Calculations on Al2In2NP3 (Cm) with vdW-DF-cx (remark: doubtful: it includes the strain energy of another functional's geometry) yield an energy of mixing from In4NP3 and Al4NP3 in the Cm structure of 45.77 meV/atom.